First-principles data

According to PBE, TiTaCN [R3m, #160] has a mean density of states in a window of roughly ±0.4 eV centred on E_F of 0.338 states/eV per atom.
According to AM05, Si3CGe2 [P3m1] has a mean density of states in a window of roughly ±0.4 eV centred on E_F of 0.136 states/eV per atom.